Calculations on a-Ti<sub>0.7</sub>Ta<sub>0.3</sub>O<sub>1.56</sub>N<sub>0.39</sub> in contact with GaSb with dielectric-dependent PBE0 (remark: a learned potential made the glass; this method failed its lab check) yield a calculated insulator band gap of 3.764 eV. With dielectric-dependent PBE0, we obtain for amorphous Tb2O3 on Si (remark: a learned potential made the glass; this method failed its lab check; 4f levels left out) a calculated insulator band gap of 5.158 eV. Calculations on a-Lu<sub>2</sub>O<sub>3</sub> in contact with Si with dielectric-dependent PBE0 (remark: a learned potential made the glass; this method failed its lab check) yield a calculated insulator band gap of 5.494 eV. Calculations on a-Hf<sub>0.9</sub>Si<sub>0.1</sub>O<sub>2</sub> in contact with Ge with dielectric-dependent PBE0 (remark: a learned potential made the glass; this method failed its lab check) yield a calculated insulator band gap of 6.479 eV. Calculations on a-Ga<sub>2</sub>Sn<sub>2</sub>O<sub>7</sub> in contact with ML WSe<sub>2</sub> with dielectric-dependent PBE0 (remark: a learned potential made the glass; this method failed its lab check) yield a calculated insulator band gap of 3.378 eV. Calculations on a-Zr<sub>0.7</sub>Si<sub>0.3</sub>O<sub>1.71</sub>N<sub>0.19</sub> in contact with 4H-SiC with dielectric-dependent PBE0 (remark: a learned potential made the glass) yield a calculated insulator band gap of 5.682 eV. Calculations on a-Hf<sub>0.6</sub>Si<sub>0.4</sub>O<sub>2</sub> in contact with InP with dielectric-dependent PBE0 (remark: a learned potential made the glass; this method failed its lab check) yield a calculated insulator band gap of 7.373 eV. With dielectric-dependent PBE0, we obtain for amorphous Mg0.6Si0.4O1.02N0.25 on GaN (remark: a learned potential made the glass) a calculated insulator band gap of 5.771 eV. With dielectric-dependent PBE0, we obtain for a-Si<sub>0.7</sub>Ta<sub>0.3</sub>O<sub>2.15</sub> in contact with Ge (remark: a learned potential made the glass; this method failed its lab check) a calculated insulator band gap of 8.035 eV. With dielectric-dependent PBE0, we obtain for a-Lu<sub>0.5</sub>Sr<sub>0.5</sub>O<sub>0.91</sub>N<sub>0.23</sub> in contact with 4H-SiC (remark: a learned potential made the glass) a calculated insulator band gap of 3.013 eV. Calculations on a-Sc<sub>0.6</sub>Mg<sub>0.4</sub>O<sub>1.3</sub> in contact with 4H-SiC with dielectric-dependent PBE0 (remark: a learned potential made the glass) yield a calculated insulator band gap of 6.053 eV. With dielectric-dependent PBE0, we obtain for a-Al<sub>0.9</sub>Ti<sub>0.1</sub>O<sub>0.94</sub>N<sub>0.4</sub> in contact with GaSb (remark: a learned potential made the glass; this method failed its lab check) a calculated insulator band gap of 5.381 eV. Calculations on amorphous In0.9Er0.1O1.5 on monolayer WS2 with dielectric-dependent PBE0 (remark: a learned potential made the glass; this method failed its lab check; 4f levels left out) yield a calculated insulator band gap of 2.710 eV. Calculations on a-Pr<sub>0.8</sub>Hf<sub>0.2</sub>O<sub>1.6</sub> in contact with 4H-SiC with dielectric-dependent PBE0 (remark: a learned potential made the glass; 4f levels left out) yield a calculated insulator band gap of 5.241 eV. Calculations on a-Hf<sub>0.7</sub>Dy<sub>0.3</sub>O<sub>1.85</sub> in contact with 4H-SiC with dielectric-dependent PBE0 (remark: a learned potential made the glass; 4f levels left out) yield a calculated insulator band gap of 6.099 eV. Calculations on a-Si<sub>0.8</sub>P<sub>0.2</sub>O<sub>2.1</sub> in contact with GaN with dielectric-dependent PBE0 (remark: a learned potential made the glass) yield a calculated insulator band gap of 9.227 eV.